Crystal, System, Functional, Remark, Result
α-cristobalite SiO2(101) slab terminated with Cl at an areal density of 4.9 nm⁻², "etch step (*O)2SiCl2 + HCl(g) → (*O)SiCl3 + *OH (HCl breaking the Si-O back bond; once the site has reacted with 1 HCl), 1.63 nm² cell", transition-state theory on RPBE//r2SCAN+rVV10, r2SCAN+rVV10 missed its lab check on barriers, "log10 reaction rate (s⁻¹ per free site, from gas, 1 Torr, 25 °C) -33.2; log10 reaction rate (s⁻¹ per free site, from gas, 1 Torr, 250 °C) -18.1; log10 reaction rate (s⁻¹ per free site, from gas, 1 Torr, 600 °C) -10.1"
β-Si3N4(0001) with 6.0 NH2 and 6.0 NH per nm², "etch step (*N)2SiF2 + PF3(g) → (*N)SiF3 + *N(PF2) (PF3 breaking the Si-N back bond; once the site has reacted with 1 HF; the site also has a dative bond to *NH2), 1.50 nm² cell", transition-state theory on rev-vdW-DF2//r2SCAN+rVV10, r2SCAN+rVV10 missed its lab check on barriers; other bonds change too, "log10 reaction rate (s⁻¹ per free site, from gas, 1 Torr, 25 °C) -30.7; log10 reaction rate (s⁻¹ per free site, from gas, 1 Torr, 250 °C) -17.3; log10 reaction rate (s⁻¹ per free site, from gas, 1 Torr, 600 °C) -9.9; log10 of the rate constant in s⁻¹ for reaction from the adsorbed state at 25 °C -25.9; log10 of the rate constant in s⁻¹ for reaction from the adsorbed state at 250 °C -10.1; log10 of the rate constant in s⁻¹ for reaction from the adsorbed state at 600 °C -1.6"
"bare Ge(100)-p(2×2), buckled-dimer reconstruction", "reaction NH3 → NH2* + H* (dissociative adsorption), 1.28 nm² cell", transition-state theory on RPBE//r2SCAN+rVV10, r2SCAN+rVV10 missed its lab check on barriers, "base-10 logarithm of the per-site rate (s⁻¹, per free site) of barrier crossing from the gas at 1 Torr and 200 °C -4.4; base-10 logarithm of the per-site rate (s⁻¹, per free site) of barrier crossing from the gas at 1 Torr and 300 °C -3.3; base-10 logarithm of the per-site rate (s⁻¹, per free site) of barrier crossing from the gas at 1 Torr and 400 °C -2.6; log10 of the rate constant in s⁻¹ from the adsorbed state at 100 °C -2.8; log10 of the rate constant in s⁻¹ from the adsorbed state at 200 °C 0.3; log10 of the rate constant in s⁻¹ from the adsorbed state at 300 °C 2.4"
otherwise H-covered AlN(0001), "reaction N2H4(g) + C2H5* → N2H3* + C2H6(g) (exchange with a surface group; the molecule's H atom bonds to the surface group's C atom, and the rest of the molecule stays on the surface) at a surface Al atom, H on three top atoms in four, a neighbouring Al bears H, 1.00 nm² cell", transition-state theory on rev-vdW-DF2//r2SCAN+rVV10, not checked against measurements; the surface rearranged as it relaxed, "log10 reaction rate (s⁻¹ per free site, from the gas, 1 Torr, 1100 °C) 4.7; log10 reaction rate (s⁻¹ per free site, from the gas, 1 Torr, 1350 °C) 4.3; log10 reaction rate (s⁻¹ per free site, from the gas, 1 Torr, 1600 °C) 4.0; log10 of the rate constant (s⁻¹) for reaction from the adsorbed state at 1100 °C 7.7; log10 of the rate constant (s⁻¹) for reaction from the adsorbed state at 1350 °C 8.5; log10 of the rate constant (s⁻¹) for reaction from the adsorbed state at 1600 °C 9.0"